First-principles data

compound & system & functional & remark & result \\
\hline
gas-phase reaction MoO2Br2 + H2 → MoO2HBr + HBr & - & transition-state theory on ωB97M-V//PBE0-D3(BJ) & not checked against measurements & decadic logarithm of the rate per molecule (s⁻¹) at T = 200 °C with 100 Pa of the co-reactant -12.3; decadic logarithm of the rate per molecule (s⁻¹) at T = 300 °C with 100 Pa of the co-reactant -9.4; decadic logarithm of the rate per molecule (s⁻¹) at T = 400 °C with 100 Pa of the co-reactant -7.4 \\
the reaction Al(CH3CH(CH2)CH3)3* → Al(CH3CH(CH2)CH3)2* + CH3CH(CH2)CH3* on Al-terminated θ-CuAl2(001) precovered with 15.9 Al per nm² & 1.83 nm² cell & harmonic transition-state theory on RPBE//rev-vdW-DF2 & the surface itself rearranges; a bond is so stretched that an adsorbate may be little more than its pieces; an adsorbed state may be short-lived; no saddle was found on the path; may be too fast, as any rise to the separated fragments isn't counted; the reactant is unbound in this method, so this means little & log10 of the forward rate coefficient in s⁻¹ at 200 °C 13.0; log10 of the forward rate coefficient in s⁻¹ at 300 °C 13.1; log10 of the forward rate coefficient in s⁻¹ at 400 °C 13.1 \\
symmetric Σ5 [001] tilt grain boundary on the (310) plane of CsCl-type RuAl containing Cl in place of Al & areal solute density 1.18 atoms/nm² & r2SCAN + Landauer transport & this method missed its lab check on pure metals' clean boundaries; may not be converged & additional specific resistance due to the solute 0.050 fΩ m²; RA 2.43 fΩ m²; R̄ 76.1 %; Landauer conductance per unit cross-sectional area 0.3129 ×10¹⁵ S/m² \\
single interstitial Al atom in a-Zr61Ni39 & inserted into the largest voids, then relaxed, average over sites & r2SCAN & a learned potential made the glass & Al Bader charge in the transition state for the lowest-barrier migration hop -0.23 e; volume enclosed by the zero-flux surfaces around Al at the lowest-barrier hop's saddle point 17.8 Å³; magnetic moment of Al at the saddle point of the lowest-barrier hop 0.0 Bohr magnetons; Al nearest-neighbor distance in the transition state of the easiest hop 2.40 Å \\